DFT results

We ran r2SCAN+U on BaCuO₅Pr₂ (P4/mbm) and found that its nearest neighbours (Cu–O) is 1.93 Å, its nearest neighbours (Pr–O) is 2.37 Å and its nearest neighbours (Ba–O) is 2.93 Å.
When Ba2Au3P (Pmm2) is calculated with DFT-r2SCAN, the states at Fermi level with spin-orbit coupling is 0.34 per eV per atom.
When AgPd₄Pt₃ (C2/m) is calculated with DFT-r2SCAN, the volume is 15.3 Å³ per atom.
We ran DFT-r2SCAN on Cr3PdP4 (Pm) and found that its site moments (Pd) is 0.04 μB.